- aluminum nickel sulfide Al3NiS6 in R-3: DFT-PBEsol N(E) within ~0.2 eV of E_F 0.386 states/eV per atom, spin polarization around the Fermi energy 50.58 %, largest single-site spin moment (m_max) 0.552 μ_B
- strontium rhodium chloride SrRhCl6 in R-3m: SevenNet-0 (machine-learned potential) E_form -1.31 eV/atom